Computed values

Within a mean-field microkinetic model on optB88-vdW//rev-vdW-DF2 (worse than guessing on published processes), thermal ALD of NiSi2 on Si-terminated NiSi2(111) from Ni(dmap)2, then SiH4 (doses: 10 Pa for 2 s then 100 Pa for 10 s, with 5 s purges, dmap: 1-dimethylamino-2-propoxide) (remark: this model missed its lab check; growth from the precursor alone may be false; the model has no sink for the precursor's carbon, so any that stays limits growth; saturation is unsure, as dense layers rebuild the surface; no growth of NiSi2, with solid SiO2 favoured; that may be false, as this functional puts deposition too far uphill; not yet steady) is found to have a net GPC (Ni, 200 °C) of 0.00 atoms/nm², a net GPC (Si, 200 °C) of 0.00 atoms/nm², a net GPC (Ni, 300 °C) of 0.00 atoms/nm² and a net GPC (Si, 300 °C) of 0.00 atoms/nm².